Computed values

Q: What does r²SCAN give for Hf3Zr2TiGe3 (Amm2, no. 38)?
A: The mean distance from Zr to its 4 nearest neighbours is 2.735 Å.